Calculations on an H atom (neighbours Ga at 1.55 Å (which has 4 O); nearest O at 2.74 and 2.83 Å) at an O vacancy holding one H (charge +1; as H on metal; the missing O was bonded to 2 In and 1 Ga; nearest metals Ga at 1.9 Å, In at 2.7 Å, Ga at 3.0 Å, Ga at 3.2 Å and In at 3.2 Å) in amorphous In-Ga oxide (In:Ga = 1:2) with HSE06 on r2SCAN geometries (remark: such values missed their lab check, which had only other elements; a learned potential made the glass) yield a quadrupole coupling C_Q of ²H of 0.077 MHz and a field-gradient asymmetry η of 0.02.
With DFT (r2SCAN), we obtain for an H atom (neighbours In at 1.75 Å (which has 5 O), In at 2.08 Å (5 O); nearest O at 2.25 and 2.56 Å) at interstitial H (charge -1; as H on metal; nearest metals In at 1.8 Å, In at 2.1 Å, In at 2.8 Å, Ga at 3.1 Å and In at 3.2 Å) in amorphous In-Ga-Zn oxide (In:Ga:Zn = 2:1:1) (remark: such values missed their lab check, which had only other elements; a learned potential made the glass; usually not the lowest form at this charge) a quadrupole coupling C_Q of ²H of 0.065 MHz and a field-gradient asymmetry η of 0.24.
Calculations on an H atom (of a hydroxyl; nearest O at 0.980 and 2.50 Å; its O has Zn at 2.00 Å (which has 4 O), Zn at 2.05 Å (4 O), Zn at 2.06 Å (4 O)) at interstitial H (charge -1; as a hydroxyl; nearest metals Zn at 2.3 Å, Zn at 2.4 Å, In at 2.4 Å, Zn at 2.5 Å and Ga at 3.3 Å) in non-crystalline In–Ga–Zn oxide with [In]:[Ga]:[Zn] = 2:1:2 with HSE06 on r2SCAN geometries (remark: such values missed their lab check, which had only other elements; a learned potential made the glass; it may ionize in a larger cell; metals trap two of the electrons, and in HSE06 such forms are almost never as stable as charge +1) yield a quadrupole coupling C_Q of ²H of 0.265 MHz and a field-gradient asymmetry η of 0.02.
With LAK on r2SCAN geometries, we obtain for an H atom (of a hydroxyl; nearest O at 0.969 and 2.22 Å; its O has In at 2.15 Å (which has 6 O), In at 2.16 Å (6 O)) at interstitial H (charge +1; as a hydroxyl; nearest metals In at 2.5 Å, In at 2.6 Å, In at 2.8 Å, Ga at 2.9 Å and In at 3.0 Å) in amorphous indium-gallium oxide (2:1 In:Ga) (remark: such values missed their lab check, which had only other elements; a learned potential made the glass; includes a lasting rearrangement of the glass) a quadrupole coupling C_Q of ²H of 0.290 MHz and a field-gradient asymmetry η of 0.04.
With LAK on r2SCAN geometries, we obtain for an H atom (of a hydroxyl; nearest O at 0.969 and 1.99 Å; its O has Ga at 1.96 Å (which has 5 O), Zn at 2.06 Å (3 O)) at interstitial H (charge -1; as a hydroxyl; nearest metals Zn at 2.5 Å, Ga at 2.5 Å, Ga at 2.6 Å, Zn at 2.9 Å and Ga at 3.1 Å) in non-crystalline In–Ga–Zn oxide with [In]:[Ga]:[Zn] = 1:2:1 (remark: such values missed their lab check, which had only other elements; a learned potential made the glass; it may ionize in a larger cell; metals trap two of the electrons, and in HSE06 such forms are almost never as stable as charge +1; includes a lasting rearrangement of the glass) a quadrupole coupling C_Q of ²H of 0.282 MHz and a field-gradient asymmetry η of 0.02.
Calculations on an H atom (neighbours Ga at 1.56 Å (which has 3 O); nearest O at 2.77 and 2.84 Å) at an O vacancy holding one H (charge -1; as H on metal; the missing O was bonded to 1 In and 2 Ga; nearest metals Ga at 2.0 Å, Ga at 2.2 Å, In at 2.3 Å, In at 2.8 Å and In at 3.5 Å) in amorphous indium-gallium oxide (1:1 In:Ga) with LAK on r2SCAN geometries (remark: such values missed their lab check, which had only other elements; a learned potential made the glass; metals trap two of the electrons, and in HSE06 such forms are almost never as stable as charge +1; includes a lasting rearrangement of the glass) yield a quadrupole coupling C_Q of ²H of 0.078 MHz and a field-gradient asymmetry η of 0.09.
With LAK on r2SCAN geometries, we obtain for an H atom (neighbours Zn at 1.57 Å (which has 3 O), Zn at 1.99 Å (4 O); nearest O at 2.58 and 2.60 Å) at interstitial H (charge -1; as H on metal; nearest metals Zn at 1.6 Å, Zn at 2.0 Å, Zn at 3.2 Å, Ga at 3.2 Å and Zn at 3.5 Å) in amorphous gallium-zinc oxide (1:1 Ga:Zn) (remark: such values missed their lab check, which had only other elements; a learned potential made the glass; usually not the lowest form at this charge) a quadrupole coupling C_Q of ²H of 0.059 MHz and a field-gradient asymmetry η of 0.34.
With LAK on r2SCAN geometries, we obtain for an H atom (of a hydroxyl; nearest O at 1.008 and 1.65 Å; its O has Zn at 1.90 Å (which has 4 O), Zn at 2.06 Å (4 O), In at 2.32 Å (6 O)) at interstitial H (charge +1; as a hydroxyl; nearest metals Zn at 2.4 Å, Zn at 2.6 Å, Zn at 2.8 Å, Ga at 2.9 Å and In at 3.0 Å) in non-crystalline In–Ga–Zn oxide with [In]:[Ga]:[Zn] = 1:1:2 (remark: such values missed their lab check, which had only other elements; a learned potential made the glass; includes a lasting rearrangement of the glass) a quadrupole coupling C_Q of ²H of 0.176 MHz and a field-gradient asymmetry η of 0.02.
With LAK on r2SCAN geometries, we obtain for an H atom (neighbours Zn at 1.70 Å (which has 3 O), Zn at 1.79 Å (4 O); nearest O at 2.50 and 2.61 Å) at an O vacancy with one H 2.4 Å away (charge -1; as H on metal; the missing O was bonded to 1 In and 3 Zn; the metals nearest to the vacant site are In at 1.7 Å, Zn at 1.8 Å, Zn at 2.0 Å, Zn at 2.3 Å and In at 3.3 Å) in amorphous indium-zinc oxide (1:3 In:Zn) (remark: such values missed their lab check, which had only other elements; a learned potential made the glass; it may ionize in a larger cell; metals trap two of the electrons, and in HSE06 such forms are almost never as stable as charge +1; the sign means little, as η is near 1) a quadrupole coupling C_Q of ²H of -0.032 MHz and a field-gradient asymmetry η of 0.93.
With HSE06 on r2SCAN geometries, we obtain for an H atom (neighbours In at 1.84 Å (which has 4 O), In at 2.18 Å (5 O); nearest O at 2.68 and 2.69 Å) at an O vacancy with one H 2.5 Å away (charge -1; as H on metal; the missing O was bonded to 3 In; the metals nearest to the vacant site are In at 1.7 Å, In at 2.0 Å, In at 2.5 Å, In at 3.3 Å and In at 4.0 Å) in In2O3 (amorphous) (remark: such values missed their lab check, which had only other elements; a learned potential made the glass; it may ionize in a larger cell; metals trap two of the electrons, and in HSE06 such forms are almost never as stable as charge +1) a quadrupole coupling C_Q of ²H of 0.038 MHz and a field-gradient asymmetry η of 0.48.
With DFT (r2SCAN), we obtain for an H atom (of a hydroxyl; nearest O at 0.979 and 2.19 Å; its O has Ga at 1.86 Å (which has 4 O), Ga at 2.00 Å (5 O)) at interstitial H (charge -1; as a hydroxyl; nearest metals Ga at 2.4 Å, Ga at 2.6 Å, Ga at 2.9 Å, Zn at 3.0 Å and Ga at 3.1 Å) in amorphous gallium-zinc oxide (2:1 Ga:Zn) (remark: such values missed their lab check, which had only other elements; a learned potential made the glass; metals trap two of the electrons) a quadrupole coupling C_Q of ²H of 0.254 MHz and a field-gradient asymmetry η of 0.09.
Calculations on an H atom (neighbours Zn at 1.61 Å (which has 3 O), In at 2.04 Å (6 O); nearest O at 2.47 and 2.65 Å) at interstitial H (charge -1; as H on metal; nearest metals Zn at 1.6 Å, In at 2.0 Å, In at 2.7 Å, Zn at 2.7 Å and Zn at 2.8 Å) in amorphous indium-zinc oxide (1:1 In:Zn) with LAK on r2SCAN geometries (remark: such values missed their lab check, which had only other elements; a learned potential made the glass; usually not the lowest form at this charge; includes a lasting rearrangement of the glass) yield a quadrupole coupling C_Q of ²H of 0.069 MHz and a field-gradient asymmetry η of 0.21.